Simulation summary

Compound & System & Theory & Remark & net areal density of Mo atoms added per cycle at 300 °C [atoms/nm²] \\
\hline
thermal Mo ALD on Mo(321) with molybdocene dihydride pulsed first and H$_{2}$ second & doses: 10 Pa for 2 s then 100 Pa for 10 s, with 5 s purges & a mean-field microkinetic model on RPBE//rev-vdW-DF2 (worse than guessing on published processes) & this model missed its lab check; every site acts as a step edge in the model; the precursor already loosens a ligand as it lands; the model has no sink for the precursor's carbon, so any that stays limits growth; saturation is unsure, as dense layers rebuild the surface; no growth of Mo, with solid C favoured; that may be false, as this functional puts deposition too far uphill & 0.00 \\